r²SCAN gives orthorhombic Y4C2P [No. 63] a zz component of the C electric-field-gradient tensor in its principal axis system of 0.36 ×10²¹ V/m² and a zz component of the P electric-field-gradient tensor in its principal axis system of -3.35 ×10²¹ V/m². r²SCAN gives trigonal Sr6RhPt [No. 163] a zz component of the Pt electric-field-gradient tensor in its principal axis system of 0.94 ×10²¹ V/m² and a platinum electric field gradient (EFG) asymmetry parameter of 0.00. r²SCAN predicts that Hf3Ti2Ir3 [P63/mcm] has a zz component of the Ir electric-field-gradient tensor in its principal axis system of 2.01 ×10²¹ V/m², an iridium electric field gradient (EFG) asymmetry parameter of 0.13, an abs(CQ) for Ir of 39.6 MHz and a highest NQR transition frequency for Ir of 19.8 MHz. r2SCAN+U gives trigonal NiPdIrO6 [No. 163] a zz component of the Ir electric-field-gradient tensor in its principal axis system of 5.93 ×10²¹ V/m² and an iridium electric field gradient (EFG) asymmetry parameter of 0.00. r²SCAN predicts that tetragonal YHfSi [No. 129] has a zz component of the Hf electric-field-gradient tensor in its principal axis system of -3.41 ×10²¹ V/m², a hafnium electric field gradient (EFG) asymmetry parameter of 0.00, an abs(CQ) for Hf of 278 MHz and a highest NQR transition frequency for Hf of 59.6 MHz. r2SCAN+rVV10 gives monoclinic CoPtTe4 [No. 10] a zz component of the Pt electric-field-gradient tensor in its principal axis system of 7.39 ×10²¹ V/m² and a platinum electric field gradient (EFG) asymmetry parameter of 0.50. r²SCAN predicts that tetragonal AgAuAl [No. 107] has a zz component of the Au electric-field-gradient tensor in its principal axis system of -14.2 ×10²¹ V/m², a gold electric field gradient (EFG) asymmetry parameter of 0.00, an abs(CQ) for Au of 188 MHz and a highest NQR transition frequency for Au of 94.1 MHz. r²SCAN gives trigonal PbHgTeO6 [No. 163] a zz component of the Hg electric-field-gradient tensor in its principal axis system of 0.53 ×10²¹ V/m², a mercury electric field gradient (EFG) asymmetry parameter of 0.00, an abs(CQ) for Hg of 4.94 MHz and a highest NQR transition frequency for Hg of 2.47 MHz. r²SCAN predicts that CaPd3PtB [P6/mmm] has a zz component of the Pt electric-field-gradient tensor in its principal axis system of -9.95 ×10²¹ V/m² and a platinum electric field gradient (EFG) asymmetry parameter of 0.00. r²SCAN gives Mg11Ir4In9 [Cmmm] a zz component of the Ir electric-field-gradient tensor in its principal axis system of -3.44 ×10²¹ V/m², an iridium electric field gradient (EFG) asymmetry parameter of 0.15, an abs(CQ) for Ir of 67.9 MHz and a highest NQR transition frequency for Ir of 34.1 MHz. r²SCAN gives tetragonal Sc5IrGa4 [No. 123] a zz component of the Ir electric-field-gradient tensor in its principal axis system of -6.59 ×10²¹ V/m², an iridium electric field gradient (EFG) asymmetry parameter of 0.00, an abs(CQ) for Ir of 130 MHz and a highest NQR transition frequency for Ir of 65.0 MHz. r²SCAN predicts that tetragonal Mg2NiAu [No. 123] has a zz component of the Au electric-field-gradient tensor in its principal axis system of -5.40 ×10²¹ V/m². r²SCAN gives orthorhombic Ni5PtZn6 [No. 65] a zz component of the Pt electric-field-gradient tensor in its principal axis system of 12.6 ×10²¹ V/m² and a platinum electric field gradient (EFG) asymmetry parameter of 0.18. r²SCAN gives rhombohedral AgAuSn2 [No. 160] a zz component of the Au electric-field-gradient tensor in its principal axis system of 6.66 ×10²¹ V/m², a gold electric field gradient (EFG) asymmetry parameter of 0.00, an abs(CQ) for Au of 88.1 MHz and a highest NQR transition frequency for Au of 44.1 MHz. r²SCAN predicts that monoclinic Ba7PtAu3 [No. 8] has a zz component of the Pt electric-field-gradient tensor in its principal axis system of 13.0 ×10²¹ V/m² and a platinum electric field gradient (EFG) asymmetry parameter of 0.39. r²SCAN predicts that tetragonal Sc2MgIr4In [No. 123] has a zz component of the Ir electric-field-gradient tensor in its principal axis system of 1.77 ×10²¹ V/m², an iridium electric field gradient (EFG) asymmetry parameter of 0.35, an abs(CQ) for Ir of 34.9 MHz and a highest NQR transition frequency for Ir of 17.8 MHz. r²SCAN gives tetragonal CoNiRhPt [No. 119] a zz component of the Pt electric-field-gradient tensor in its principal axis system of 6.93 ×10²¹ V/m² and a platinum electric field gradient (EFG) asymmetry parameter of 0.00. r²SCAN gives Ti2PtGa2 [P4/mbm] a zz component of the Pt electric-field-gradient tensor in its principal axis system of -1.91 ×10²¹ V/m² and a platinum electric field gradient (EFG) asymmetry parameter of 0.00. r²SCAN predicts that orthorhombic PaCoAu [No. 63] has a zz component of the Au electric-field-gradient tensor in its principal axis system of -20.4 ×10²¹ V/m² and a gold electric field gradient (EFG) asymmetry parameter of 0.02. r²SCAN predicts that Sc2Pd3Au3 [R32] has a zz component of the Au electric-field-gradient tensor in its principal axis system of -19.5 ×10²¹ V/m², a gold electric field gradient (EFG) asymmetry parameter of 0.86, an abs(CQ) for Au of 258 MHz and a highest NQR transition frequency for Au of 144 MHz. r2SCAN+rVV10 gives monoclinic Hg2MnTa2Se6 [No. 12] a zz component of the Hg electric-field-gradient tensor in its principal axis system of -3.24 ×10²¹ V/m², a mercury electric field gradient (EFG) asymmetry parameter of 0.13, an abs(CQ) for Hg of 30.3 MHz, a highest NQR transition frequency for Hg of 15.2 MHz and a manganese electric field gradient (EFG) asymmetry parameter of 0.73. r²SCAN gives rhombohedral Sc4PdPt2Zn [No. 166] a zz component of the Pt electric-field-gradient tensor in its principal axis system of 1.73 ×10²¹ V/m² and a platinum electric field gradient (EFG) asymmetry parameter of 0.00. r²SCAN gives PdHg [P213] a zz component of the Hg electric-field-gradient tensor in its principal axis system of -15.5 ×10²¹ V/m² and a mercury electric field gradient (EFG) asymmetry parameter of 0.00. r²SCAN gives tetragonal Pd5AuTe [No. 123] a zz component of the Au electric-field-gradient tensor in its principal axis system of 0.98 ×10²¹ V/m², a gold electric field gradient (EFG) asymmetry parameter of 0.00, an abs(CQ) for Au of 12.9 MHz and a highest NQR transition frequency for Au of 6.46 MHz.